Simulation summary

The reaction I* + H* → HI(g) (recombinative desorption) at two top atoms that face each other across a trough (Ge-I and Ge-H) on H-terminated Si(110) except at the reaction site (1.25 nm² surface cell) was studied in RPBE//r2SCAN+rVV10 (remark: not checked against measurements), where its reaction energy to the separated products equals 2.00 eV.